Calculated properties

| Compound | Symmetry | System | Method | Result |
|---|---|---|---|---|
| ordered Hf0.25Zr0.75O2 | Pmm2, orthorhombic | neutral Vac_O defect (site 1 of 6), 24-atom supercell, referenced to the pure elements | MACE-MPA-0 (machine-learned potential) | formation enthalpy 5.73 eV |
| Zn3STe2 | I-4m2, tetragonal | - | DFT (LDA) | average electron effective mass 0.11 m_0 |
| Pt2AuAg | C2/m | - | PET-OMAD-S (machine-learned potential) | bulk elastic modulus 199 GPa |
| RhCo | P-6m2, hexagonal | - | PET-OMat-S (machine-learned potential) | c44 90.47 GPa |
| Pd2HgCoO4 | C2/m, monoclinic | - | PET-OMAD-S (machine-learned potential) | frequency of the lowest Γ-point optical mode (negative values denote imaginary frequencies) 28.41 cm^-1 |
| NbS2Cl2 | C2/m, monoclinic | nanosheet, 2 monolayers | DFT (r2SCAN) | ionization potential (IP) 5.78 eV |
| ScGaO3 | Cm, monoclinic | - | DFT (PBE) | formation energy -2.61 eV atom⁻¹ |
| Al2B4PN5 | C222 | - | DFT (r2SCAN) | cell volume per atom 8.3 Å^3/atom |